With DFT-r2SCAN, we obtain for Ti4Zr4Bi3Sb (space group No. 38) an avg. distance from Sb to its 9 NNs of 2.977 Å. With DFT-PBEsol, we obtain for IrNiSn4 (space group No. 166) a formation energy per atom of -0.27 eV atom⁻¹.